DFT results

[r²SCAN+rVV10] Si0.5Ge0.5(100)-(2×1), with one H on each dimer atom, etch step (*Si)2(*SiH)GeH + H2O(g) → (*Si)(*SiH)GeH(OH) + *SiH (H2O breaking the Ge-Si back bond), at a site where one Ge atom starts bonded to H at 1.54, Si at 2.40, Si at 2.41, Si at 2.44 Å, 1.22 nm² cell (remark: one random arrangement of the alloy): d(Ge–O) of the new bond in the product = 1.81 angstrom, d(Si–H) of the new bond in the product = 1.48 angstrom
[r²SCAN+rVV10] amorphous Al2O3 with 7.2 OH per nm², reaction O-H* + GeCl4 → O-GeCl3* + HCl, 1.11 nm² cell (remark: one patch of a glass that a learned potential made; the slab has a lower form): newly formed Ge-O bond length in the product = 1.70 angstrom
[r²SCAN+rVV10] Ge(111), with one Cl on each top Ge atom, etch step (*Ge)3GeCl + MeOH(g) → (*Ge)3Ge(OCH3) + HCl(g) (MeOH replacing Cl), 1.25 nm² cell: newly formed Ge–O bond distance in the product state = 1.77 angstrom